Calculated properties

Co₂NiAl₃ (space group C2/m, monoclinic) (ε_biax = -4.5% in the (001) plane) was studied in HSE06, where its near-Fermi-level density of states (DOS, window half-width ≈ 0.2 eV) equals 0.232 states/eV per atom, its strain energy equals 47.10 meV per atom and its average of the two in-plane principal stresses (tension taken as positive) equals -14.99 GPa.